DFT results

Q: What does r2SCAN+rVV10 give for KYbGeSe$_4$ [P2$_1$]?
A: The electrons per atom (filled shells, K 3p) is 6.0, the band centre from the Fermi level (filled shells, K 3p) is -13.39 eV, the electrons per atom (filled shells, Yb 5d) is 1.8, the electrons per atom (filled shells, Yb 4f) is 13.4, the band centre from the Fermi level (filled shells, Yb 4f) is -1.48 eV and the electrons per atom (filled shells, Ge 4s) is 1.2.